First-principles data

formula; space group; system; functional; remark; result
zinc-blende GaAs; F-43m; Ir on Ga's site, in its lowest form at each charge; HSE06 hybrid DFT; the spin is unsure; elastic dipole P at charge -1, Fermi level at the valence band maximum, with P_ij = P δ_ij (positive for expansion of the host) -0.5 eV
cubic gallium phosphide; -; Ru interstitial, in the lowest-energy configuration along its migration path; HSE06 hybrid DFT; not checked against measurements; isotropic elastic dipole in charge state 0 (positive for lattice expansion) 4.5 eV